First-principles data

r2SCAN-L predicts that A15 Cr₃Rh (space group Pm3̄n) (ε_biax = +1% in the (001) plane) has a density of states within about 0.2 eV of the Fermi energy of 1.680 states/eV per atom, a strain energy Es of 3.423 meV/atom and a mean in-plane stress σ∥ (positive = tensile) of 4.473 GPa.
MS1 gives Hf2ZrVN4 (space group Pmmm) (on the lattice of Hf2ZrTiN4) a density of states within about 0.2 eV of the Fermi energy of 0.262 states/eV per atom, a spin polarization around the Fermi energy of -5.15 % and a maximum local spin moment of 2.109 μB.
vdW-DF2 gives Co2CuIn2 (space group I4/mmm) (+2.4% uniaxial strain along [100]) a density of states within about 0.2 eV of the Fermi energy of 0.912 states/eV per atom, a spin polarization around the Fermi energy of -60.74 % and a maximum local spin moment of 1.381 μB.
GGA-PBEsol predicts that Hf₃CoNi₂Si₃ (space group P3m1) (under uniaxial strain of +4.5% in the [0001] direction) has a density of states within about 0.2 eV of the Fermi energy of 0.660 states/eV per atom, a strain energy Es of 12.41 meV/atom and a uniaxial stress (tension positive) of 4.910 GPa.
r²SCAN predicts that MnCo₃Pd (space group Imm2) (under biaxial strain of -3.6% in the (010) plane, other dimensions fixed) has a density of states within about 0.2 eV of the Fermi energy of 0.800 states/eV per atom, a spin polarization around the Fermi energy of -42.20 % and a maximum local spin moment of 3.021 μB.
HSE predicts that MnIrNiAl (space group Pmmm) (remark: doubtful: it relaxed to a cell whose proportions differ from the given one's by over 8%) has a density of states within about 0.2 eV of the Fermi energy of 0.144 states/eV per atom, a spin polarization around the Fermi energy of 79.81 % and a maximum local spin moment of 4.072 μB.
DFT-LDA predicts that Cu3SbSe4 (space group I-42m) (-1.5% biaxial strain in the (110) plane) has a density of states within about 0.2 eV of the Fermi energy of 0.303 states/eV per atom.
mTASK gives Cr₅Co₃ (space group Cmmm) (remark: doubtful) a density of states within about 0.2 eV of the Fermi energy of 0.606 states/eV per atom, a spin polarization around the Fermi energy of 40.80 % and a maximum local spin moment of 3.069 μB.
HSE12 gives VZnCd2Sn3 (space group C2/m) (remark: not the ground state) a density of states within about 0.2 eV of the Fermi energy of 0.335 states/eV per atom, a spin polarization around the Fermi energy of -5.32 % and a maximum local spin moment of 2.804 μB.
DFT-LDA predicts that KCaTi₂O₆ (space group P4/mmm) has a density of states within about 0.2 eV of the Fermi energy of 0.440 states/eV per atom.
r²SCAN gives Ir₂ZnGa (space group Fm3̄m) a density of states within about 0.2 eV of the Fermi energy of 0.225 states/eV per atom and a Fermi-surface average of vF of 10.47 10⁵ m/s.
r2SCAN+rVV10 predicts that Ti₃CoPd₂Ge₃ (space group Amm2) (ε_biax = -0.5% in the (001) plane) has a density of states within about 0.2 eV of the Fermi energy of 0.758 states/eV per atom.